Task: estimate the PBE+D3(BJ) result for α-anhydrous magnesium chloride (R3̄m, No. 166) (under an applied pressure of 2 GPa).
Answer: lowest zone-center optical phonon frequency (negative if imaginary) 166.5 cm-1, average electronic part of the relative permittivity 3.023, direction-averaged n(0) 1.739 and double refraction (n_e − n_o) -0.047
In experiments on MgCl2 (R-3m) at ambient pressure, the refractive index is 1.6.

Q: What does CHGNet 0.3.0 (machine-learned potential) give for B₃Al₂Sb₅ (I4̄m2, No. 119) ((001)-plane biaxial strain: +1%, cell clamped out of plane) (remark: doubtful: it relaxed to a cell whose proportions differ from the given one's by over 8%)?
A: The E(ε) − E(0) is 3.049 meV/atom and the average in-plane stress (σ_xx + σ_yy)/2 (tensile > 0) is 2.063 GPa.

Q: What does WC give for CsKHfF₆ (cesium potassium hafnium fluoride) (P3m1, No. 156)?
A: The volume per atom is 17.3 A^3/atom.

Task: estimate the DFT-r2SCAN result for YCr₃ZnO₈ (yttrium chromium zinc oxide) (P3m1, No. 156).
Answer: magnetic moment per atom 0.54 μB per atom

Q: What does PW91 give for a two-dimensional structure of ZrSiCSn (in the unit cell of PbSiCSn) (remark: doubtful)?
A: The work function is 4.50 eV.

Q: What does DFT-PBEsol give for collapsed tetragonal LaFe₂As₂ (I4/mmm, No. 139)?
A: The stiffness matrix element C33 is 102.1 GPa, the stiffness matrix element C44 is 84.11 GPa, the isotropic Poisson ratio (VRH) is 0.268, the longitudinal sound velocity v_l (polycrystalline) is 4.998 km/s, the polycrystalline transverse sound velocity is 2.816 km/s and the Debye temperature from elastic constants is 365.1 K.

Q: What does DFT-PBE give for CeOTe (P3m1, No. 156) ((112̄0) in-plane biaxial strain of -0.8%)?
A: The largest atomic spin magnetic moment is 0.143 μ_B, the E(ε) − E(0) is 0.430 meV/atom and the average in-plane stress (σ_xx + σ_yy)/2 (tensile > 0) is -0.311 GPa.

Task: estimate the HSE06@PBE result for SnGeSi₄N₈ (Pm, No. 6).
Answer: calculated VBM–CBM gap 4.07 eV